With r2SCAN+rVV10, we obtain for triclinic CaSb2F12 (P-1) an elastic constant C45 of 1.6 GPa, an elastic constant C46 of -3.9 GPa and an elastic constant C56 of 4.4 GPa. With r2SCAN meta-GGA, we obtain for hexagonal Zn3Ag2Ca (P6/mmm) an elastic constant C11 of 112 GPa, an elastic constant C12 of 49.5 GPa, an elastic constant C13 of 53.5 GPa, an elastic constant C33 of 154 GPa and an elastic constant C44 of 29.2 GPa. With r2SCAN meta-GGA, we obtain for ZrTa2AlC2 (P63/mmc) an elastic constant C11 of 403 GPa, an elastic constant C12 of 107 GPa, an elastic constant C13 of 126 GPa, an elastic constant C33 of 358 GPa and an elastic constant C44 of 166 GPa. Calculations on monoclinic SnNb6Ti2 (C2/m) with r2SCAN meta-GGA yield an elastic constant C11 of 231 GPa, an elastic constant C12 of 117 GPa, an elastic constant C13 of 121 GPa, an elastic constant C22 of 216 GPa, an elastic constant C23 of 113 GPa and an elastic constant C33 of 219 GPa. Calculations on rhombohedral AgNi8Y3 (R3m) with r2SCAN meta-GGA yield an elastic constant C11 of 218 GPa, an elastic constant C12 of 98.2 GPa, an elastic constant C13 of 89.0 GPa, an elastic constant C33 of 225 GPa, an elastic constant C44 of 51.3 GPa and an elastic constant C14 of -7.5 GPa. With r2SCAN meta-GGA, we obtain for tetragonal ZnNbHf2 (P4/mmm) (remark: elastically unstable) an elastic constant C11 of 125 GPa, an elastic constant C12 of 154 GPa, an elastic constant C13 of 97.5 GPa, an elastic constant C33 of 129 GPa, an elastic constant C44 of 66.3 GPa and an elastic constant C66 of 61.7 GPa. Calculations on tetragonal IrSc2O6 (P42/mnm) with r2SCAN meta-GGA yield an elastic constant C11 of 235 GPa, an elastic constant C12 of 188 GPa, an elastic constant C13 of 135 GPa, an elastic constant C33 of 380 GPa, an elastic constant C44 of 81.9 GPa and an elastic constant C66 of 172 GPa. With r2SCAN+rVV10, we obtain for tetragonal WAg2Se4 (I-42m) an elastic constant C11 of 69.3 GPa, an elastic constant C12 of 12.6 GPa, an elastic constant C13 of 14.1 GPa, an elastic constant C33 of 24.3 GPa, an elastic constant C44 of 13.3 GPa and an elastic constant C66 of 10.3 GPa.